DFT results

HSE06 gives orthorhombic La$_{2}$LuYTi$_{4}$O$_{10}$S$_{4}$ in Amm2 a calculated band gap with spin-orbit coupling of 1.81 eV.
HSE06 gives Gd3Au5O12 in C2/c a calculated band gap with spin-orbit coupling of 2.43 eV.
r2SCANh predicts that Ca₂CdZnTi₄O₁₂ in Pmmn, #59 has a calculated band gap with spin-orbit coupling of 3.53 eV, a density of 4.97 g/cm³ and an energy above competing phases of 27 meV/atom.
HSE06 predicts that monoclinic GdAu$_{3}$O$_{6}$ in C2/c has a calculated band gap with spin-orbit coupling of 2.84 eV.
r2SCAN's bands with HSE06's correction to the gap (with spin-orbit coupling) gives RhIrS3 in R-3 (temperature: 600, carriers: electrons, doping: 19) a calculated band gap with spin-orbit coupling of 1.59 eV.
HSE06 predicts that triclinic CeHf$_{7}$O$_{16}$ in P$\bar{1}$ has a calculated band gap with spin-orbit coupling of 3.91 eV, a density of 9.56 g/cm³ and an energy above competing phases of 28 meV/atom.
r2SCAN gives orthorhombic ordered Sn$_{0.25}$Ge$_{0.75}$B$_{3}$ in Imm2 a calculated band gap with spin-orbit coupling of 1.35 eV.
HSE06 gives tetragonal Ba$_{5}$PdHf$_{4}$O$_{14}$ in P4/m a calculated band gap with spin-orbit coupling of 4.22 eV.
derived from HSE06 and from r2SCAN's bands fitted to HSE06's (with spin-orbit coupling) gives hexagonal InGaO$_{3}$ in P6$_{3}$/mmc (temperature: 300, bands: hse06, carriers: electrons, doping: 19) a calculated band gap with spin-orbit coupling of 3.28 eV. As measured, InGaO3 (β-Ga2O3 type, C2/m) has a band gap of 3.3 eV (approximate).
r2SCAN+U predicts that monoclinic Pb$_{3}$Cu$_{8}$ZnO$_{8}$ in C2 has a calculated band gap with spin-orbit coupling of 1.38 eV.
r2SCAN's bands with HSE06's correction to the gap (with spin-orbit coupling) predicts that CaGa2O4 in P21/m (temperature: 300, carriers: electrons, doping: 19) has a calculated band gap with spin-orbit coupling of 5.07 eV.
HSE06 predicts that orthorhombic ordered Ge$_{0.125}$Si$_{0.875}$O$_{2}$ in Cmmm has a calculated band gap with spin-orbit coupling of 6.79 eV, a density of 4.58 g/cm³ and an energy above competing phases of 170 meV/atom.